At the a hydrogen-like model (on r2SCAN+rVV10's band mass) level, H at an interstitial site in cadmium diarsenide (CdAs2) (space group I4122) (remark: a hydrogen-like estimate) shows a distance of the deepest charge transition level from the closer band edge of 0.01 eV and a defect donor level below the conduction band edge of 0.01 eV.
According to a hydrogen-like model (on r2SCAN+rVV10's band mass), N at the C position in ordered Ba1.5Sr0.5C3 (space group Cm) (remark: a hydrogen-like estimate) has a distance of the deepest charge transition level from the closer band edge of 0.02 eV and a dopant donor ionization energy E_C − E_D of 0.02 eV.
According to r2SCAN, against HSE06's band edges, Be at the Al position in Na4Ag4GaAl7O16 (space group P3m1) has a distance of the deepest charge transition level from the closer band edge of 0.67 eV and an acceptor charge transition level referenced to the VBM of 0.67 eV.
At the r2SCAN+rVV10, against HSE06's band edges level, interstitial H in Mg3ZnSe4 (space group P-43m) shows a distance of the deepest charge transition level from the closer band edge of 1.36 eV, a defect donor level below the conduction band edge of 1.36 eV, an acceptor charge transition level referenced to the VBM of 1.88 eV and a formation energy of H_i⁺ at the VBM of 0.21 eV.
At the r2SCAN+rVV10, against HSE06's band edges level, Li on Be's site in BePtBr6 (space group P-1) (remark: relaxed again to a volume 8% smaller than its try's) shows a distance of the deepest charge transition level from the closer band edge of 0.80 eV and an acceptor charge transition level referenced to the VBM of 0.80 eV.
According to r2SCAN, against HSE06's band edges, Li on Mg's site in Mg2SeS (space group R-3m) has a distance of the deepest charge transition level from the closer band edge of 0.24 eV and a depth of the impurity acceptor level above the top of the valence band of 0.24 eV.
According to r2SCAN+rVV10, against HSE06's band edges, H at an interstitial site in ordered Cd0.5Zn0.5Te (space group I-42d) has a distance of the deepest charge transition level from the closer band edge of 0.86 eV, a defect donor level below the conduction band edge of 0.86 eV, an acceptor charge transition level referenced to the VBM of 1.02 eV and a formation energy of H_i⁺ at the VBM of 1.17 eV.